At the r2SCAN level, Ia-3 In₂O₃ with 9.5×10²⁰ B atoms/cm³ occupying 3.12% of the In positions (supercell with periodic neutral dopants, first shell 6 O, lattice vectors of the undoped host (r2SCAN), local symmetry 1) (remark: not checked against measurements; another form is close in energy, and other methods may prefer it) shows a linear lattice strain per dopant density of -1.62 Å³ and a calculated change in the band gap from the dopants' lattice strain alone of 0.026 eV.

At the r2SCAN level, Ia-3 In₂O₃ with 4.8×10²⁰ Ta atoms/cm³ occupying 1.56% of the In positions (supercell with periodic neutral dopants, first shell 6 O, lattice vectors of the undoped host (r2SCAN), local symmetry 2) (remark: not checked against measurements; another form is close in energy, and other methods may prefer it) shows a linear lattice strain per dopant density of 2.53 Å³ and a calculated change in the band gap from the dopants' lattice strain alone of -0.021 eV.